DFT results

| formula | space group | case | functional | average DOS within approximately ±0.2 eV of the Fermi level [states/eV per atom] |
|---|---|---|---|---|
| SrNi2Ge2 | I4/mmm | (101) surface, 7.6 Å film | vdW-DF2 | 0.596 |